First-principles data

crystal  space group  system  functional  calculated smallest direct gap [eV]
4H-GeC  -  -4.5% axial strain in the [0001] direction  evGW@r²SCAN  3.804
C12H16Cl4N2O6Pt  P-1, no. 2  under an applied pressure of 8 GPa  r²SCAN+D3(BJ)  1.539